Computed values

crystal & space group & method & remark & computed smallest direct gap [eV] \\
\hline
Ge3SiO8 & Cmmm & PBE & doubtful & 1.874 \\